Simulation summary

With DD-PBE0 on HSE06 geometries, we obtain for Fe on Hf's site in monoclinic HfO2 [P21/c] (charge -1, spin 5/2, about C1 symmetry, nucleus: Hf with 7 O at 2.02 to 2.26 Å, 3.81 Å from the atom with the most spin) a Voronoi spin population of the atom of 0.009 electrons.
With r2SCAN on HSE06 geometries, we obtain for an interstitial tantalum atom in c-elemental silicon (charge +1, spin 1, about C3v symmetry, nucleus: Si with 4 Si at 2.33 to 2.36 Å, 4.82 Å from the atom with the most spin, mean of 3 alike) (remark: the ground state is unsure; sensitive to the k-mesh) a Voronoi spin population of the atom of 0.025 electrons.
Calculations on copper on a lattice site in diamond (carbon) (charge +1, spin 1, about C3v symmetry, nucleus: C with 4 C at 1.52 to 1.55 Å, 3.92 Å from the atom with the most spin, mean of 6 alike) with r2SCAN on HSE06 geometries yield a Voronoi spin population of the atom of 0.036 electrons.
Calculations on the complex formed by nitrogen replacing oxygen and magnesium replacing silicon in quartz (silicon dioxide) [P3<sub>2</sub>21] (charge +2, spin 1/2, about C1 symmetry, nucleus: Mg with 4 O at 1.82 to 2.14 Å, part of the defect, 2.88 Å from the atom with the most spin) with PBEsol on HSE06 geometries yield a Voronoi spin population of the atom of 0.006 electrons.
Calculations on the silicon vacancy in 4H-carborundum (4H polytype, charge -3, spin 1/2, on the quasi-cubic site of Si, about Cs symmetry, nucleus: C with 3 Si at 1.83 to 1.84 Å, with the most spin) with r2SCAN on HSE06 geometries yield a Voronoi spin population of the atom of 0.637 electrons.
With PBEsol on HSE06 geometries, we obtain for copper replacing zirconium in monoclinic zirconium oxide [P2<sub>1</sub>/c] (charge +2, spin 3/2, about C1 symmetry, nucleus: Cu with 4 O at 1.80 to 1.84 Å, part of the defect, 1.84 Å from the atom with the most spin) (remark: a lower, rearranged state exists; the ground state is unsure) a Voronoi spin population of the atom of 0.059 electrons.
Calculations on germanium replacing nitrogen in beta-trisilicon tetranitride (charge 0, spin 1/2, on the N site with 3 Si at a mean 1.73 Å, about C3h symmetry, nucleus: Si with 4 N at 1.71 to 1.74 Å, 3.98 Å from the atom with the most spin, mean of 6 alike) with HSE06 hybrid DFT (remark: this charge is never the stable one) yield a Voronoi spin population of the atom of 0.001 electrons.